First-principles data

InSbS3 in Cmc21, -2.4% uniaxial strain along [010] | PET-OMat-S+D3(BJ) (machine-learned potential) | energy relative to the unstrained cell 1.806 meV/atom | uniaxial stress, positive in tension -1.064 GPa
Mo2YLaN6 in Amm2, no. 38, -1.5% (010) biaxial strain | SevenNet-0 (machine-learned potential) | energy relative to the unstrained cell 2.743 meV/atom | mean in-plane stress, positive in tension -1.988 GPa
TiF in R-3m, no. 166, +2% equibiaxial strain in (0001), other strain components zero | rVV10 | energy relative to the unstrained cell 8.186 meV/atom | mean in-plane stress, positive in tension 4.794 GPa
MgSc2Pd3 in P4/mmm, +3.6% uniaxial strain along [110], other dimensions held | PET-OMat-S (machine-learned potential) | energy relative to the unstrained cell 10.35 meV/atom | uniaxial stress, positive in tension 5.034 GPa